First-principles data

formula	system	functional	remark	mixing enthalpy ΔH$_{mix}$ with respect to InCr$_3$O$_4$Cl$_4$ and InFe$_3$O$_4$Cl$_4$ in the same 2D structure [meV/atom]
InCr2FeO4Cl4	sheet	r2SCAN	not the ground state; doubtful: it includes the strain energy of another functional's geometry	0.884